Calculated properties

## Cs2RbKHf2Mo2N8 in P21, (101) surface
r²SCAN results
ionisation energy: 3.05 eV

## lithium calcium oxide (Li2Ca3O4) in R-3m, (10-17) surface
r²SCAN results
ionisation energy: 4.27 eV

## mercury zinc telluride (HgZn3Te4) in I-42m, (102) surface
r2SCAN+rVV10 results
ionisation energy: 5.33 eV

## InSbO3 in Pnma, (001) surface
r²SCAN results
ionisation energy: 5.73 eV

## InAl4Bi2Sb3 in I-4m2, (001) surface
r2SCAN+rVV10 results
ionisation energy: 4.61 eV

## cesium thulium cobalt sulfide (CsTmCoS3) in Cmcm, (010) surface
r2SCAN+rVV10 results
remark: 4f levels left out
ionisation energy: 2.49 eV

## ZrW2N4 in Pbcn, (100) surface
r²SCAN results
ionisation energy: 2.52 eV

## beryllium gallium tin arsenide (BeGa2SnAs4) in I-42m, (102) surface
r²SCAN results
ionisation energy: 5.17 eV